Computed values

first transition state in the aqueous cleavage of the B-O bond of B(OH)2-OSi(OH)3 (a cluster model of borosilicate glass) by H3PO4, 6 further explicit waters, etchant at 1 mol/L, associative path; at this point: B-O forms and H transfer; ωB97M-V/SMD//B3LYP-D4; WBI(B–O_leaving): 0.88; IAO net charge q(B) of the central atom: 0.90 e; IAO atomic charge on the departing O atom: -0.88 e; Wiberg bond order of the B–O bond being formed: 0.29